We ran TM on Hf1 Sn1 Ti1 (space group P6_3/mmc, No. 194) (remark: doubtful: it includes the strain energy of another functional's geometry) and found that its ΔE_mix vs. P63/mmc Ti2Sn and P63/mmc Hf2Sn is 77.2 meV per atom.